DFT results

Experiment gives SiO2 (phase not stated) an electron affinity of 0.9 eV.
Task: estimate the PBE+D3(BJ) result for a (1 1 0) slab of orthorhombic tridymite (SiO2) (C222_1, orthorhombic) (8.8 Å film).
Answer: electron affinity 4.46 eV